α-Al2O3 (space group R-3c, #167), Mg_{Al}-Y_{Al} associate, charge 0, spin 1/2, about C1 symmetry, nucleus: Al with 6 O at 1.85 to 1.96 Å, 1.96 Å from the atom with the most spin by HSE06 (remark: the isotropic part lacks core polarization) -> isotropic ²⁷Al hyperfine coupling a -12.6 MHz, axial ²⁷Al hyperfine coupling b (A∥ = a + 2b) 1.98 MHz
(01-12) GaF3 at the fivefold site, reaction Ga* + 3 F* + 3 CH3SH(g) → Ga vacancy + Ga(SCH3)3(g) + 3 HF(g) at a top Ga atom (originally bonded to 5 F), 2.01 nm^2 surface supercell by ωB97M-V//r²SCAN+rVV10 (remark: r2SCAN+rVV10 missed its lab check on which materials etch) -> overall reaction energy per atom removed 4.11 eV
cation-codoped polar orthorhombic ZrO2 containing Sr (3.12% of cation sites) and Ta (6.25% of cation sites), zero external stress, one special quasi-random Zr29Ta2SrO64 cell, domain-wall-free switching with interchange of the spacer and polar layers by r²SCAN+rVV10 (remark: this method missed its lab check; real films switch at far lower fields) -> intrinsic coercive field from the path's steepest slope (forward) 9.6 MV/cm, intrinsic coercive field from the path's steepest slope (backward) 9.6 MV/cm
orthorhombic TiSi2 (space group Fddd, #70), stoichiometric, a < b < c by r²SCAN + transition-state theory with r²SCAN vibrations (remark: this method missed its lab check on diffusion in compounds; leaves out a mechanism that could be faster; a lower path may exist) -> prefactor of the net-transport (not tracer) diffusivity of Ti (along c) 9 cm²/s